Calculations on CH3C(CH2)(CH3)NH2 adsorbed on Ni(111) with rev-vdW-DF2 yield a smallest bond length between C of the adsorbate and Ni of the surface of 2.02 angstrom, a smallest bond length between H of the adsorbate and Ni of the surface of 1.79 angstrom, a smallest bond length between N of the adsorbate and Ni of the surface of 2.01 angstrom, a d(C–H) in the adsorbate of 1.15 angstrom, a max. C-C bond length (adsorbate) of 1.54 angstrom and a d(C–N) in the adsorbate of 1.50 angstrom.

With rev-vdW-DF2, we obtain for HCO adsorbed on the Al/Ni termination of NiAl(110) a smallest bond length between C of the adsorbate and Ni of the surface of 1.85 angstrom, a smallest bond length between C of the adsorbate and Al of the surface of 2.50 angstrom, a smallest bond length between O of the adsorbate and Al of the surface of 1.91 angstrom, a d(C–H) in the adsorbate of 1.11 angstrom and a d(C–O) in the adsorbate of 1.29 angstrom.